First-principles data

Sr6CaMg (space group I4/mmm, tetragonal) by DFT (r2SCAN) -> mean atomic volume 50.0 Å³ per atom
Y7RuBr12 (space group R-3, rhombohedral) by r²SCAN+rVV10 -> mean atomic volume 30.4 Å³ per atom
V6MoCr5 (space group Cmmm, orthorhombic) by DFT (r2SCAN) -> mean atomic volume 13.0 Å³ per atom
Ba2MgGa7 (space group P-4m2, tetragonal) by DFT (r2SCAN) -> mean atomic volume 23.0 Å³ per atom